formula & space group & theory & remark & bulk modulus [GPa] \\
\hline
Nb4NiAs & #124 & MACE-MPA-0 (machine-learned potential) & - & 194 \\
Mg4In5Ga & #2 & PBEsol & - & 46 \\
YbAgIn2 & #63 & PBEsol & - & 63 \\
Ca2HFCl2 & P-4m2 & rVV10 & - & 54 \\
CoAg & #164 & PBEsol & - & 156 \\
Ac & Fm-3m & PBEsol & - & 26 \\
SrCuO4 & #2 & MACE-MPA-0 (machine-learned potential) & doubtful: it relaxed to a cell whose proportions differ from the given one's by over 8% & 61 \\
CaPt2GaSi & P4/nmm & PET-MAD-S 1.6 (machine-learned potential) & - & 106 \\